Boltzmann equation in r2SCAN predicts that HgCd3Te4 (space group P-43m) (temperature: 300) has a mean κ_lat at T = 300 K obtained by solving the phonon Boltzmann equation with r2SCAN force constants of 1.46 W/(m K), a lattice thermal conductivity along the least conductive direction at 300 K (BTE, r2SCAN) of 1.46 W/(m K), a max/min LTC anisotropy at 300 K (DFT-r2SCAN + BTE) of 1.00, a mean fractional phonon linewidth ⟨Γ/ω⟩ at T = 300 K from r²SCAN of 4.1 % and a wave-like tunneling fraction of the lattice thermal conductivity at 300 K calculated with r2SCAN of 6.38 %.

linear response in r2SCAN gives tetragonal Al5Si (space group #123) (spin-orbit: if heavy) an electron-phonon coupling constant λ of 0.72.

r2SCAN+U with the gap of HSE06, with independent particles predicts that Fe2O(SO4)2 (space group C2/m) has an imaginary refractive index k of the film at 248 nm of 0.70 and a film RI at 248 nm of 1.92.

r2SCAN+rVV10 gives monoclinic YTlP2Se6 (space group #4) a modulus of rigidity of 16 GPa and a Young's modulus E of 40 GPa.

DFT (r2SCAN) gives hexagonal Ba3NaO (space group #194) a mean atomic volume of 41.8 Å^3/atom.

DFT (r2SCAN) predicts that orthorhombic AgCaGe2 (space group #62) has a ΔH_f of -0.39 eV/atom.

r2SCAN+rVV10 predicts that the (001) surface of NaBrF4 (space group I4/mcm) has a surface energy γ of 0.36 J m⁻².

hybrid DFT (HSE06) predicts that tetragonal AlGaCu2S4 (space group #82) has a calculated minimum direct energy gap of 2.61 eV.